Compound; Space group; Case; Functional; ΔE_f [eV atom⁻¹]
Cu16Fe8Si7AsSe32; C2, #5; -; r²SCAN; -0.35
Ti3Ni7; C2/m, #12; -; OFR2; -0.44
Ba2ZnMoO6; Fm-3m; -; HSE06; -2.38
HfZr3C2; P-3m1, #164; spin polarisation off; r²SCAN; -0.70
ZnBeTe2; I-42d, #122; -; r²SCAN; -0.51
Ag2ZnGeSeS3; Cm, #8; -; r2SCAN+rVV10; -0.42
Co11PdGa24; I4/mmm, #139; -; r²SCAN; -0.21
Ca2Pd3Al; R-3m, #166; -; r²SCAN; -0.82
Ca4Al6O13; I-43m, #217; -; r²SCAN; -3.28
Th2CoC; Cmcm, #63; -; r²SCAN; -0.29
Sc3VO6; Ibca, #73; -; r2SCAN+U; -3.58
GeNb2O6; C2/c, #15; -; r²SCAN; -2.54
NbNi2Se3; P21/m, #11; -; r2SCAN+rVV10; -0.63
ikunolite (Bi4S3); R-3m; -; r2SCAN+rVV10; -0.28
RhSn2; Cmce, #64; -; r2SCAN+rVV10; -0.44
Ag16Ga7AlB8S32; I-4, #82; -; r2SCANh; -0.53